Al4GaN5 in Immm, -1.2% biaxial strain in the (001) plane; DFT (r2SCAN); min. optical phonon freq. at Γ (imag. as negative): 176.7 cm-1; ⟨ε∞⟩: 5.085; static refractive index n(0) averaged over directions: 2.255
tetragonal Zr2VC2N in #139; DFT (r2SCAN); total magnetic moment per atom: 0.2 μ_B/atom